DFT results

compound & space group & system & functional & cell volume per atom [Å³ per atom] \\
\hline
ordered SnHf0.5Zr0.5O3 & P4/mmm, no. 123 & - & DFT (PBEsol) & 14.0 \\
C5Ti4W & R-3m, no. 166 & -1% uniaxial strain along [0001] & GFN1-xTB (tight binding) & 9.5 \\